Calculated properties

We ran r2SCAN on Ra3Sc4O9 (R-3m) and found that its net spin moment is 0.0 μ_B/atom.
When the F interstitial in hexagonal Nb5N6 (P63/mcm, No. 193) is calculated with r2SCAN, the binding energy of a single interstitial F atom is 0.14 eV, the excess volume of the cell with one added F atom over the pristine cell is 8.0 Å³ and the change in the cell's net magnetic moment due to a single fluorine interstitial is 0.00 Bohr magnetons.
When monoclinic ordered Hf0.5Ti2.5C2(110) (C2/m, No. 12) is calculated with PBEsol, the specific surface energy is 2.2 J m-2.
We ran r2SCAN on the (211) surface of Heusler Au2ZrIn (Fm-3m) and found that its E_vac − E_F is 4.1 eV.
When the (110) surface of ZnBeO2 (I-42d) is calculated with band alignment in G0W0 (on r2SCAN's bands), the EA (G0W0, most stable surface) is 2.74 eV.
We ran r2SCAN on orthorhombic Gd2Al3 (Fdd2, No. 43) and found that its highest magnetic moment on any atom is 7.33 Bohr magnetons, its J_s is 1.60 T, its absolute value of the spin polarization at E_F is 8 % and its energy change from FM to the most stable non-FM ordering is 33 meV per magnetic atom.
When tetragonal In4SbTe3 (I4/mmm, No. 139) is calculated with a learned potential, on slabs that it relaxed and DFT didn't, the average surface energy of the equilibrium crystal shape from slabs relaxed with a machine-learned potential rather than DFT is 0.433 J m-2, the area fraction of the dominant facet family in the Wulff shape (MLIP-relaxed slabs, no DFT relaxation) is 47 %, the flatness of the Wulff construction from slabs optimized with a machine-learned interatomic potential and not with DFT is 1, the equilibrium crystal shape (ECS) elongation from MLFF-relaxed slabs without DFT relaxation is 1.05 and the sphericity of the equilibrium crystal shape from slabs relaxed with a machine-learning potential rather than DFT is 0.89.
We ran r2SCAN+rVV10 on trigonal BaAg2S2 (P-3m1, No. 164) (non-spin-polarized) and found that its E_f is -1.1 eV atom⁻¹.